Calculated properties

crystal & case & method & remark & result \\
\hline
α-cristobalite SiO2(101) with 4.9 single silanols per nm² & reaction O-GeH3* + NH3 → O-GeH2(NH2)* + H2 (co-reactant's ligand exchange; following O-H* + Ge2H6 → O-GeH3* + GeH4; the grafted Ge is bonded to one O of the surface; GeH3 = germyl), 1.63 nm² cell & transition-state theory on HSE06-D3(BJ)//r2SCAN+rVV10 with a ωB97M-V cluster correction & r2SCAN+rVV10 missed its lab check on barriers & log10(r/s⁻¹) per free site from the gas at 1 Torr and 100 °C -16.1; log10(r/s⁻¹) per free site from the gas at 1 Torr and 200 °C -12.6; log10(r/s⁻¹) per free site from the gas at 1 Torr and 300 °C -10.3; log10(r/s⁻¹) per free site from the gas at 1 Torr and 400 °C -8.7; lg(k/s⁻¹) for passage over the barrier from the adsorbed state at 100 °C -14.1; lg(k/s⁻¹) for passage over the barrier from the adsorbed state at 200 °C -8.9 \\
otherwise H-covered Si(001)-2×1 & reaction GeH3Cl(g) → GeH3* + Cl* (dissociative adsorption) at neighbouring atoms of two dimers in one row (bare Si and bare Si), 2.36 nm² cell & transition-state theory on HSE06-D3(BJ)//r2SCAN+rVV10 & r2SCAN+rVV10 missed its lab check on barriers & log10(rate/s⁻¹) per free site from the gas at 1 Torr, 600 °C 4.3; log10(rate/s⁻¹) per free site from the gas at 1 Torr, 800 °C 4.0; log10(rate/s⁻¹) per free site from the gas at 1 Torr, 1000 °C 3.8; common logarithm of the rate constant in s⁻¹ for the adsorbed reactant to cross the barrier at 400 °C 11.5; common logarithm of the rate constant in s⁻¹ for the adsorbed reactant to cross the barrier at 600 °C 11.7; common logarithm of the rate constant in s⁻¹ for the adsorbed reactant to cross the barrier at 800 °C 11.9 \\
H/Ge(100)-(2×1) with H-Ge-Ge-H dimers & etch step (*Ge)2(*GeH)Ge• + CF4(g) → (*Ge)2(*GeH)GeF + CF3(g) (the dangling bond taking F from CF4), supercell cross-section 1.28 nm² & transition-state theory on HSE06-D3(BJ)//r2SCAN+rVV10 with a ωB97M-V cluster correction & r2SCAN+rVV10 missed its lab check on barriers; semilocal DFT tends to lower or remove radicals' barriers & log10(r/s⁻¹) for barrier crossing per vacant site from the gas at 1 Torr and 25 °C -27.3; log10(r/s⁻¹) for barrier crossing per vacant site from the gas at 1 Torr and 250 °C -14.0; log10(r/s⁻¹) for barrier crossing per vacant site from the gas at 1 Torr and 600 °C -6.7; log10 of the rate constant in s⁻¹ for passage from the adsorbed state through the TS at 25 °C -19.6; log10 of the rate constant in s⁻¹ for passage from the adsorbed state through the TS at 250 °C -5.5 \\
bare α-Al$_2$O$_3$(1-102) slab & etch step CH3F(g) → CH3 (on 1 O) + F (on 1 Al) (CH3F breaking its C-F bond), supercell cross-section 1.22 nm² & transition-state theory on r2SCAN+rVV10 & not checked against measurements & log10(r/s⁻¹) for barrier crossing per vacant site from the gas at 1 Torr and 250 °C -5.8; log10(r/s⁻¹) for barrier crossing per vacant site from the gas at 1 Torr and 600 °C -2.6; log10 of the rate constant in s⁻¹ for passage from the adsorbed state through the TS at 25 °C -15.2; log10 of the rate constant in s⁻¹ for passage from the adsorbed state through the TS at 250 °C -3.4; log10 of the rate constant in s⁻¹ for passage from the adsorbed state through the TS at 600 °C 3.0 \\
amorphous Si$_3$N$_4$ slab bearing 4.3 NH$_2$ and 4.3 NH per square nanometer of surface & etch step (*N)SiF3 + H2O(g) → *NH + SiF3(OH)(g) (H2O breaking the last Si-N back bond; once the site has reacted with 2 HF), initial d(Si-F) = 1.58, 1.58, 1.58 Å and d(Si-N) = 1.67 Å at the reacting Si, 1.67 Å bond broken, cell area 1.16 nm² & transition-state theory on RPBE//r2SCAN+rVV10 & r2SCAN+rVV10 missed its lab check on barriers; a lower path may exist; its edge-sharing tetrahedra may be unusually reactive; one patch of a glass that a learned potential made; one site of one small amorphous model; the surface is metastable, as it has a lower form & log10(r/s⁻¹) for barrier crossing per vacant site from the gas at 1 Torr and 25 °C -20.3; log10(r/s⁻¹) for barrier crossing per vacant site from the gas at 1 Torr and 250 °C -10.9; log10(r/s⁻¹) for barrier crossing per vacant site from the gas at 1 Torr and 600 °C -5.7 \\